Calculated properties

Ir(MeCp)(cod)/purge/O2/purge thermal ALD cycle for Ir growth on Ir(111), doses: 10 Pa for 2 s then 100 Pa for 10 s, with 5 s purges, cod: 1,5-cyclooctadiene
functional: a mean-field microkinetic model on r2SCAN+rVV10//rev-vdW-DF2 (worse than guessing on published processes)
remark: this model missed its lab check; the model has no sink for the precursor's carbon, so any that stays limits growth; self-limited growth
net GPC (Ir, 400 °C): 1.3 atoms/nm²